Simulation summary

1. LaCoRhSn2 (space group P4/nmm, tetragonal): r2SCAN+SOC magnetic anisotropy constant -0.57 MJ/m³, magnetic anisotropy energy -0.38 meV per magnetic atom
2. BaMgIr (space group P4/nmm, tetragonal): DFT (r2SCAN) field gradient Vzz (Ir) -7.14 ×10²¹ V/m²
3. germanium-I, vacancy-vacancy pair (V_Ge–V_Ge): DFT (r2SCAN) binding energy (positive if they attract) (v_Ge(0) + v_Ge(0) → v_Ge–v_Ge(0)) 1.14 eV, binding energy (positive if they attract) (v_Ge(-1) + v_Ge(0) → v_Ge–v_Ge(-1)) 1.29 eV
4. Mg7Mn (space group P-6m2, hexagonal): r2SCAN+SOC orbital moments (spins along c, Mn) 0.017 μB, orbital moments (spins along a, Mn) 0.014 μB
5. chromium(III) selenide (space group P-31c, trigonal): r2SCAN+SOC magnetic anisotropy constant 0.0013 MJ/m³, magnetic anisotropy energy 0.0004 meV per magnetic atom
6. 4H-SnS2 (space group P63mc), Nb on Sn's site: hybrid DFT (HSE06) transition level above valence band (0/-1) 1.84 eV, transition level below conduction band (0/-1) 0.31 eV
7. Mn2Pd2PtAu2 (space group C2/m, monoclinic): r2SCAN+SOC orbital moments (spins along [1 0 −0.14], Mn) 0.016 μB, orbital moments (spins along [1 0 −0.14], Pd) 0.001 μB, orbital moments (spins along [1 0 −0.14], Pt) 0.003 μB, orbital moments (spins along [1 0 −0.14], Au) 0.010 μB, orbital moments (spins along b, Mn) 0.020 μB
8. Lu3Os (space group Pnma, orthorhombic): DFT (r2SCAN) field gradient Vzz (Os) 12.3 ×10²¹ V/m², field gradient's asymmetry (Os) 0.30, quadrupole coupling size (Os) 255 MHz, highest NQR line (Os) 130 MHz
9. BaZnSn (space group P63/mmc, hexagonal), electrons: r2SCAN+SOC (remark: The undoped crystal's own electrons and holes change the coefficient by 10 μV/K or more up to 10²¹ per cm³ at 300 K, up to 10²¹ at 600 K and up to 10²¹ at 900 K, and the second set's often at heavier doping and lower temperature too. Those values hang on the overlap, and on giving electrons and holes the same relaxation time. r2SCAN can close a real gap) Seebeck coefficient at 900 K (doping 1e+18 per cm³) -9 μV/K
10. Cu2HgGeTe2Se2 (space group C2, monoclinic): r2SCAN+rVV10 rms displacement at 298 K (Ge, a) 0.099 Å, rms displacement at 298 K (Ge, b) 0.103 Å, rms displacement at 298 K (Ge, c) 0.104 Å, rms displacement at 298 K (Te, a) 0.114 Å, rms displacement at 298 K (Te, b) 0.109 Å, rms displacement at 298 K (Te, c) 0.110 Å
11. enargite-type copper thiophosphate, on the r2SCAN structure: G0W0 from r2SCAN calculated least direct gap 2.23 eV
12. TiNbCo2 (space group P4/mmm, tetragonal): DFT (r2SCAN) Curie temperature 424 K, mean field temperature 527 K, Curie Weiss temperature 527 K, magnon bandwidth 327 meV, spin wave stiffness 413 meV Å², exchange stiffness 8.7 pJ/m
13. Cs2HgZn3F12 (space group C2/m, monoclinic): DFT (r2SCAN) quadrupole coupling size (Hg) 98.6 MHz, highest NQR line (Hg) 51.1 MHz
14. HfPt6Sb (space group P4/mmm, tetragonal): DFT (r2SCAN) field gradient Vzz (Hf) -1.35 ×10²¹ V/m², quadrupole coupling size (Hf) 110 MHz, highest NQR line (Hf) 23.5 MHz
15. BaIr4In2Sn4 (space group I-42m, tetragonal), 193Ir Mössbauer spectrum: DFT (r2SCAN) quadrupole splitting (Ir) -1.69 mm/s, field gradient Vzz (Ir) -10.7 ×10²¹ V/m², field gradient's asymmetry (Ir) 0.38
16. La2IrPd3Ge4 (space group P-4m2, tetragonal), 193Ir Mössbauer spectrum: DFT (r2SCAN) quadrupole splitting (Ir) -1.36 mm/s, field gradient Vzz (Ir) -8.82 ×10²¹ V/m², field gradient's asymmetry (Ir) 0.00
17. Zr2AuO (space group Cmcm), 197Au Mössbauer spectrum: DFT (r2SCAN) quadrupole splitting (Au) 3.44 mm/s, field gradient Vzz (Au) 32.2 ×10²¹ V/m², field gradient's asymmetry (Au) 0.19
18. Hg2USe2 (space group C2/m): r2SCAN+rVV10 field gradient Vzz (Hg) 4.50 ×10²¹ V/m², field gradient's asymmetry (Hg) 0.06, quadrupole coupling size (Hg) 42.1 MHz, highest NQR line (Hg) 21.1 MHz
19. MgAg3Au4 (space group I4/mmm, tetragonal): DFT (r2SCAN) field gradient Vzz (Au) -6.23 ×10²¹ V/m², field gradient's asymmetry (Au) 0.93
20. ErPtZn (space group Pnma, orthorhombic): DFT (r2SCAN) field gradient Vzz (Pt) 25.8 ×10²¹ V/m², field gradient's asymmetry (Pt) 0.79
21. LaY7O12 (space group C2/c, monoclinic), substitutional Ni on the Y site, site 8f at 0.22 0.25 0.72: r2SCAN with HSE06 band edges (remark: further charges may be stable) transition level above valence band (+3/+2) 0.51 eV
22. TiGeO4 (space group P21/c), Sb on Ge's site: DD-RSH-CAM (remark: further charges may be stable) transition level below conduction band (+1/0) 0.77 eV
23. tetragonal AlGaAs2(001) [zincblende (100)]/tetragonal Pb2ZrTiO6(110) [perovskite (100)] stack: r2SCAN+rVV10 work of separation 1.78 J/m², interface dipole 1.89 eV
24. La5Au2Bi (space group I4/mcm), 197Au Mössbauer spectrum: DFT (r2SCAN) quadrupole splitting (Au) 0.79 mm/s, field gradient Vzz (Au) 6.51 ×10²¹ V/m², field gradient's asymmetry (Au) 0.98